First-principles data

Formula, Symmetry, System, Functional, E_surf [J/m^2]
cubic Dy4Cu3Ga, No. 229, (110) facet, r2SCAN, 1.16
Zn2Ge2SbAs3, C2, (40-1) surface, r²SCAN+rVV10, 0.82
HfTi3N2, Amm2, (001) surface, PBEsol, 2.54
wurtzite-stannite Cu2CdGeS4, No. 31, (010) facet, r2SCAN, 0.24